WC predicts that a (111)-cut slab of chromium (about 11 Å thick) has a DOS within ~0.2 eV of E_F of 1.006 states/eV per atom.